Simulation summary

Within optB88-vdW//rev-vdW-DF2, the reaction Si2H6* → SiH3SiH2* + H* on Rh(211) precovered with 5.6 Cl per nm² (1.07 nm² cell) (remark: the same calculation in rev-vdW-DF2 missed its lab check on clean surfaces' barriers; a bond is so stretched that an adsorbate may be little more than its pieces; an adsorbed state may be short-lived; the saddle has no imaginary mode on a rigid slab; the saddle is mainly another motion than the bond's breaking) is found to have a reverse reaction barrier with respect to separately adsorbed products of 1.72 eV.

the reaction CuI* + Al* → AlI* + Cu* on Al-terminated θ-CuAl2(001) precovered with 15.7 Al per nm² (1.46 nm² surface supercell) was studied in rev-vdW-DF2 (remark: this method missed its lab check on clean surfaces' barriers; the surface itself rearranges; an adsorbed state may be short-lived; the barrier may be too low, as DFT didn't follow the whole path; DFT didn't follow the whole path), where its reverse reaction barrier with respect to separately adsorbed products equals 0.56 eV.

the reaction SiH3CH3* → SiH2CH3* + H* on Si-terminated CoSi2(111) precovered with 2.7 Me-amd per nm² (1.49 nm² cell, Me-amd: N,N'-dimethylacetamidinate) was studied in optB88-vdW//rev-vdW-DF2 (remark: the same calculation in rev-vdW-DF2 missed its lab check on clean surfaces' barriers; an adsorbed state may be short-lived; the layer rearranges into a lower form than its reference; the layer has a lower arrangement that the search missed; counts from the reactant's rearranged layer; the top may be too high, as its layer is in a higher form than the reactant's), where its reverse reaction barrier with respect to separately adsorbed products equals 1.80 eV.

SiH3Cl* → SiH2Cl* + H* on Ni/Si-terminated NiSi(111) with 1.9 Cp/nm² preadsorbed (1.54 nm² surface supercell) was studied in rev-vdW-DF2 (remark: this method missed its lab check on clean surfaces' barriers; the surface itself rearranges), where its reverse reaction barrier with respect to separately adsorbed products equals 1.41 eV and its transition-state energy relative to the gas-phase reactant equals -0.25 eV.

Within r2SCAN+rVV10//rev-vdW-DF2, the reaction H2* → 2 H* on Ir(211) precovered with 2.2 hfac per nm² (1.82 nm² cell, hfac: hexafluoroacetylacetonate) (remark: the same calculation in rev-vdW-DF2 missed its lab check on clean surfaces' barriers; the saddle is mainly another motion than the bond's breaking) is found to have a reverse reaction barrier with respect to separately adsorbed products of 1.06 eV.

Within r2SCAN+rVV10//rev-vdW-DF2, the reaction Si3H8* → SiH3SiH2SiH2* + H* on Si-terminated Mo3Si(110) precovered with 3.7 N(CH3)2 per nm² (1.35 nm² cell) (remark: the same calculation in rev-vdW-DF2 missed its lab check on clean surfaces' barriers; the layer rearranges into a higher form than its reference, and a lower one may exist; the search may have missed a lower arrangement of the layer) is found to have a reverse reaction barrier with respect to separately adsorbed products of 0.60 eV, a transition-state energy relative to the gas-phase reactant of -1.53 eV and a ΔΔE_TS (covered − clean, each vs. gas phase) of 0.53 eV.

Within RPBE//rev-vdW-DF2, Si3H8* scission to SiH3SiH2SiH2* + H* on Si-terminated PtSi (011) (axis convention b < a < c) precovered by 6.3 Cl nm⁻² (1.58 nm² surface supercell) (remark: the surface itself rearranges) is found to have a reverse reaction barrier with respect to separately adsorbed products of 0.69 eV and a transition-state energy relative to the gas-phase reactant of 2.06 eV.

the reaction Me-amd* → CH3NC(CH3)NCH2* + H* on Ru(10-15) precovered with 17.7 Si per nm² (1.35 nm² cell, Me-amd: N,N'-dimethylacetamidinate) was studied in RPBE//rev-vdW-DF2 (remark: an adsorbed state may be short-lived; the surface itself rearranges; the layer rearranges into a lower form than its reference; the layer is metastable; a lower path, on which other bonds change too, may exist), where its reverse reaction barrier with respect to separately adsorbed products equals 2.15 eV.